Simulation summary

Crystal  Case  Functional  Remark  Initial-state Zn 1s core-level shift (CLS) from the mean Zn binding energy in the defect-free film [eV]  Zn 1s BE shift (initial state only, same atom, defective minus pristine) [eV]
amorphous In-Zn mixed oxide with a molar In-to-Zn ratio of 1:5  Zn atom (bonded to 5 O; to 4 O without the defect; 3.67 Å from the defect) at interstitial H (charge -1; as a hydroxyl; nearest metals Zn at 2.5 Å, Zn at 2.5 Å, Zn at 2.5 Å, Zn at 2.6 Å and Zn at 3.1 Å)  DFT-r2SCAN  not checked against measurements; a learned potential made the glass; it may ionize in a larger cell; metals trap two of the electrons, and in HSE06 such forms are almost never as stable as charge +1; without the cell's charged background, about 0.2 eV higher per unit of positive charge; with the core hole its sign may differ  0.06  0.12
amorphous Ga-Zn mixed oxide with a molar Ga-to-Zn ratio of 1:1  Zn atom (bonded to 3 O and 1 H; to 4 O without the defect; 1.84 Å from the defect) at an O vacancy holding one H (charge -1; as H on metal; the missing O was bonded to 2 Ga and 2 Zn; nearest metals Ga at 1.7 Å, Zn at 2.1 Å, Ga at 2.3 Å, Zn at 2.4 Å and Zn at 2.8 Å)  DFT-r2SCAN  not checked against measurements; a learned potential made the glass; it may ionize in a larger cell; metals trap two of the electrons; without the cell's charged background, about 0.2 eV higher per unit of positive charge; with the core hole its sign may differ  0.14  0.68